Simulation summary

* PdCuF₄ in Cc: r²SCANh net magnetic moment 0.00 μB/atom
* molybdenum diphosphide in Cmc2₁: GGA-PBE net magnetic moment 0.00 μB/atom
* CrO₃H₂ in P1: r²SCAN formation energy -1.53 eV/atom
* SrNaSb in P6̄2m: BEEF-vdW net magnetic moment 0.00 μB/atom